| Compound | Space group | System | Functional | ²⁷Al CQ [MHz] | Spin density integrated over the atom's Voronoi cell [electrons] |
|---|---|---|---|---|---|
| alpha-Al2O3 | #167 | N on the O site (N_O), charge +2, spin 1/2, about C1 symmetry, nucleus: Al with 5 O at 1.83 to 1.96 Å and 1 N at 2.11 Å, 2.11 Å from the atom with the most spin | r2SCAN on HSE06 geometries | 4.53 | 0.003 |